Computed values

LiLaYTaO₆ (space group Pc) by r²SCAN → computed band gap 4.53 eV
Mg₃In₂AlP₃Se₂S (space group Pmn2₁) by r²SCAN+rVV10 → formation energy -0.96 eV/atom
Sn₂(OH)Cl₂F₃ (space group P1), scheme: MBD-FI, parts: layers by HSE06+TS (on r²SCAN+rVV10's structures) → exfoliation energy in HSE06+TS 31.0 meV/Å²
Mo₅TcGe₆Si₆ (space group P2/c), hydrogen interstitial defect by r²SCAN → binding energy of one added H atom -1.25 eV, volume that one added H atom takes up 3.7 Å³, change of the cell's net moment with one H atom added 0.00 μB
CuVO3 (space group C2/c) by r²SCAN+U → volume 12.0 Å³/atom
Li₂Nb₄O₁₁ (space group C2/c), (11-1) face by r²SCAN → surface energy 0.86 J/m2
GeWSiN₄ (space group R3m) by evGW0 → computed band gap 2.56 eV
PbHg10Ge4Te20 (space group I-4) by r²SCAN+rVV10 → shear modulus 15 GPa, Young's modulus 39 GPa
MgAl₂Se₄ (space group I-4) by r²SCAN+rVV10 → net magnetic moment 0.00 μB/atom
NiRu7B16 (space group Imm2) by r²SCAN → formation energy -0.25 eV/atom
Rb₂GdScO₄ (space group Pbcn) by r²SCAN+U ΔSCF, scaled to measurement → estimated energy of Ce³⁺'s lowest 4f-5d absorption 2.11 eV
V9W5Se24 (space group Pmm2) by r²SCAN → volume 19.9 Å³/atom
In₁₄CrGe₆S₂₈ (space group P-1) by r²SCANh (remark: the magnetic order is undecided) → largest atomic moment 3.42 μB, magnetisation 0.04 T
RbNbTe₂ (space group P6₃/mmc) by r²SCAN+rVV10 → computed band gap 0.66 eV
CsBiTe₂ (space group R-3m) by r²SCAN+rVV10 → volume 40.4 Å³/atom
GeSi₃ (space group R-3m) by HSE06 → computed least direct gap 1.85 eV, computed band gap with spin-orbit coupling 1.00 eV